DFT results

monoclinic Sc2FeGeSi (space group C2/m); r2SCAN; ω_p: 1.22 eV; √⟨v_F²⟩: 1.80 ×10⁵ m/s; λ × ρ_0: 67.4 ×10⁻¹⁶ Ω m²; lowest Drude plasma frequency: 1.03 eV; Drude plasma energy (maximum over directions): 1.46 eV; ρλ product along the best axis: 53.8 ×10⁻¹⁶ Ω m²
tetragonal NdCoSi3 (space group I4mm); r2SCAN; ω_p: 3.92 eV; √⟨v_F²⟩: 5.31 ×10⁵ m/s; λ × ρ_0: 18.4 ×10⁻¹⁶ Ω m²; lowest Drude plasma frequency: 3.31 eV; Drude plasma energy (maximum over directions): 4.20 eV; ρλ product along the best axis: 17.2 ×10⁻¹⁶ Ω m²
HfPdAu6 (space group C2/m); r2SCAN; ω_p: 4.71 eV; √⟨v_F²⟩: 5.97 ×10⁵ m/s; λ × ρ_0: 14.1 ×10⁻¹⁶ Ω m²; lowest Drude plasma frequency: 4.25 eV; Drude plasma energy (maximum over directions): 5.19 eV; ρλ product along the best axis: 11.9 ×10⁻¹⁶ Ω m²
Sr2CaAl2Sb4 (space group C2/m); r2SCAN+rVV10; ω_p: 0.27 eV; √⟨v_F²⟩: 2.25 ×10⁵ m/s; lowest Drude plasma frequency: 0.15 eV; Drude plasma energy (maximum over directions): 0.35 eV
tetragonal Tb2Ti3Si4 (space group P4_12_12); r2SCAN; ω_p: 1.70 eV; √⟨v_F²⟩: 1.82 ×10⁵ m/s; λ × ρ_0: 33.3 ×10⁻¹⁶ Ω m²; lowest Drude plasma frequency: 1.27 eV; Drude plasma energy (maximum over directions): 1.87 eV; ρλ product along the best axis: 27.9 ×10⁻¹⁶ Ω m²
hexagonal NbNiSn (space group P6_3/mmc); r2SCAN; ω_p: 2.76 eV; √⟨v_F²⟩: 2.63 ×10⁵ m/s; λ × ρ_0: 18.9 ×10⁻¹⁶ Ω m²; lowest Drude plasma frequency: 2.39 eV; Drude plasma energy (maximum over directions): 3.38 eV; ρλ product along the best axis: 13.0 ×10⁻¹⁶ Ω m²
orthorhombic TaNiPd (space group Cmcm); r2SCAN; ω_p: 4.34 eV; √⟨v_F²⟩: 4.11 ×10⁵ m/s; λ × ρ_0: 11.1 ×10⁻¹⁶ Ω m²; lowest Drude plasma frequency: 2.72 eV; Drude plasma energy (maximum over directions): 5.97 eV; ρλ product along the best axis: 5.98 ×10⁻¹⁶ Ω m²
tetragonal La3ZnN (space group P4/mbm); r2SCAN+rVV10; ω_p: 3.64 eV; √⟨v_F²⟩: 3.97 ×10⁵ m/s; λ × ρ_0: 15.7 ×10⁻¹⁶ Ω m²; lowest Drude plasma frequency: 3.13 eV; Drude plasma energy (maximum over directions): 4.47 eV; ρλ product along the best axis: 11.0 ×10⁻¹⁶ Ω m²
tetragonal Y2Pd4GaSi3 (space group P-4m2); r2SCAN; ω_p: 4.87 eV; √⟨v_F²⟩: 5.84 ×10⁵ m/s; λ × ρ_0: 12.8 ×10⁻¹⁶ Ω m²; lowest Drude plasma frequency: 3.58 eV; Drude plasma energy (maximum over directions): 5.40 eV; ρλ product along the best axis: 10.4 ×10⁻¹⁶ Ω m²
tetragonal Nb2NiPd (space group P4/mmm); r2SCAN; ω_p: 6.21 eV; √⟨v_F²⟩: 5.35 ×10⁵ m/s; λ × ρ_0: 7.48 ×10⁻¹⁶ Ω m²; lowest Drude plasma frequency: 6.10 eV; Drude plasma energy (maximum over directions): 6.41 eV; ρλ product along the best axis: 7.07 ×10⁻¹⁶ Ω m²
monoclinic Ag2InSe2S (space group Cc); r2SCAN+rVV10; ω_p: 2.27 eV; √⟨v_F²⟩: 3.12 ×10⁵ m/s; λ × ρ_0: 32.1 ×10⁻¹⁶ Ω m²; lowest Drude plasma frequency: 2.02 eV; Drude plasma energy (maximum over directions): 2.69 eV; ρλ product along the best axis: 22.8 ×10⁻¹⁶ Ω m²
orthorhombic Sr2Ir5Ge4 (space group Fmmm); r2SCAN; ω_p: 4.01 eV; √⟨v_F²⟩: 5.65 ×10⁵ m/s; λ × ρ_0: 19.7 ×10⁻¹⁶ Ω m²; lowest Drude plasma frequency: 1.80 eV; Drude plasma energy (maximum over directions): 6.12 eV; ρλ product along the best axis: 9.67 ×10⁻¹⁶ Ω m²
monoclinic Ag5TeO4 (space group C2/m); r2SCAN; ω_p: 3.81 eV; √⟨v_F²⟩: 9.31 ×10⁵ m/s; λ × ρ_0: 32.4 ×10⁻¹⁶ Ω m²; lowest Drude plasma frequency: 1.60 eV; Drude plasma energy (maximum over directions): 5.51 eV; ρλ product along the best axis: 16.4 ×10⁻¹⁶ Ω m²
hexagonal YNi3Ga2 (space group P6/mmm); r2SCAN; ω_p: 3.98 eV; √⟨v_F²⟩: 4.32 ×10⁵ m/s; λ × ρ_0: 15.2 ×10⁻¹⁶ Ω m²; lowest Drude plasma frequency: 2.11 eV; Drude plasma energy (maximum over directions): 6.21 eV; ρλ product along the best axis: 6.67 ×10⁻¹⁶ Ω m²
UCu4Al8 (space group I4/mmm); r2SCAN; ω_p: 3.56 eV; √⟨v_F²⟩: 5.45 ×10⁵ m/s; λ × ρ_0: 22.5 ×10⁻¹⁶ Ω m²; lowest Drude plasma frequency: 3.45 eV; Drude plasma energy (maximum over directions): 3.78 eV; ρλ product along the best axis: 19.5 ×10⁻¹⁶ Ω m²
orthorhombic V2RuRh (space group Amm2); r2SCAN; ω_p: 3.41 eV; √⟨v_F²⟩: 3.17 ×10⁵ m/s; λ × ρ_0: 14.2 ×10⁻¹⁶ Ω m²; lowest Drude plasma frequency: 2.87 eV; Drude plasma energy (maximum over directions): 4.14 eV; ρλ product along the best axis: 9.62 ×10⁻¹⁶ Ω m²
monoclinic Ca3Ga2Si2 (space group C2/m); r2SCAN; ω_p: 3.00 eV; √⟨v_F²⟩: 4.90 ×10⁵ m/s; λ × ρ_0: 28.1 ×10⁻¹⁶ Ω m²; lowest Drude plasma frequency: 2.07 eV; Drude plasma energy (maximum over directions): 4.03 eV; ρλ product along the best axis: 17.1 ×10⁻¹⁶ Ω m²
orthorhombic Pd4AuAl (space group Cmmm); r2SCAN; ω_p: 5.17 eV; √⟨v_F²⟩: 6.88 ×10⁵ m/s; λ × ρ_0: 13.5 ×10⁻¹⁶ Ω m²; lowest Drude plasma frequency: 4.40 eV; Drude plasma energy (maximum over directions): 5.63 eV; ρλ product along the best axis: 11.1 ×10⁻¹⁶ Ω m²
rhombohedral CaNiCu2Ga4 (space group R-3m); r2SCAN; ω_p: 5.67 eV; √⟨v_F²⟩: 7.93 ×10⁵ m/s; λ × ρ_0: 12.6 ×10⁻¹⁶ Ω m²; lowest Drude plasma frequency: 1.53 eV; Drude plasma energy (maximum over directions): 6.86 eV; ρλ product along the best axis: 8.74 ×10⁻¹⁶ Ω m²
tetragonal Sc3TiCu2 (space group P4mm); r2SCAN; ω_p: 3.16 eV; √⟨v_F²⟩: 3.09 ×10⁵ m/s; λ × ρ_0: 16.9 ×10⁻¹⁶ Ω m²; lowest Drude plasma frequency: 1.63 eV; Drude plasma energy (maximum over directions): 3.69 eV; ρλ product along the best axis: 12.5 ×10⁻¹⁶ Ω m²
monoclinic Rb2Cu2MnTe4 (space group C2/m); r2SCAN+rVV10; ω_p: 2.39 eV; √⟨v_F²⟩: 4.61 ×10⁵ m/s; λ × ρ_0: 43.2 ×10⁻¹⁶ Ω m²; lowest Drude plasma frequency: 0.92 eV; Drude plasma energy (maximum over directions): 3.54 eV; ρλ product along the best axis: 21.8 ×10⁻¹⁶ Ω m²
AgGa4Al (space group C2/c); r2SCAN; ω_p: 7.19 eV; √⟨v_F²⟩: 10.0 ×10⁵ m/s; λ × ρ_0: 10.3 ×10⁻¹⁶ Ω m²; lowest Drude plasma frequency: 6.40 eV; Drude plasma energy (maximum over directions): 7.72 eV; ρλ product along the best axis: 9.22 ×10⁻¹⁶ Ω m²
tetragonal Pd2MnGa (space group I4/mmm); r2SCAN; ω_p: 4.65 eV; √⟨v_F²⟩: 5.61 ×10⁵ m/s; λ × ρ_0: 14.0 ×10⁻¹⁶ Ω m²; lowest Drude plasma frequency: 3.63 eV; Drude plasma energy (maximum over directions): 5.08 eV; ρλ product along the best axis: 12.5 ×10⁻¹⁶ Ω m²
hexagonal Y6Ni20P13 (space group P-6); r2SCAN; ω_p: 2.01 eV; √⟨v_F²⟩: 1.95 ×10⁵ m/s; λ × ρ_0: 26.4 ×10⁻¹⁶ Ω m²; lowest Drude plasma frequency: 1.46 eV; Drude plasma energy (maximum over directions): 2.80 eV; ρλ product along the best axis: 14.9 ×10⁻¹⁶ Ω m²